Calculated properties

We ran r2SCAN meta-GGA on a Ga atom (neighbours O at 1.79, 1.82, 1.82 and 1.92 Å; nearest metal Zn at 2.94 Å; 2.55 Å from the defect) at interstitial H (charge +1; as a hydroxyl; nearest metals Ga at 2.6 Å, In at 2.8 Å, Ga at 2.9 Å, Zn at 3.0 Å and Zn at 3.4 Å) in low-density amorphous structure of InGaZnO4 at 4.75 grams per cubic centimetre (remark: such values missed their lab check; a learned potential made the glass) and found that its ⁷¹Ga quadrupolar coupling constant C_Q is 24.8 MHz and its quadrupolar asymmetry is 0.18.